DFT results

LAK predicts that SrAuCdGe2 [I-4m2] (remark: doubtful: it includes the strain energy of another functional's geometry) has a formation energy of -0.36 eV/atom.

DFT-LDA gives intermetallic Li₇Ni₂ [No. 162] a volume of 13.0 Å³/atom.

DFT-LDA predicts that HfTi₂PtSe₈ (hafnium titanium platinum selenide) [No. 10] (applied [100]–[010] shear of +2.4%) has a density of states within about 0.4 eV of the Fermi level of 0.365 states/eV per atom.

r2SCAN meta-GGA gives PbSnSeTe [No. 25] (-1.2% biaxial strain parallel to (001)) a volume of 30.9 Å³/atom.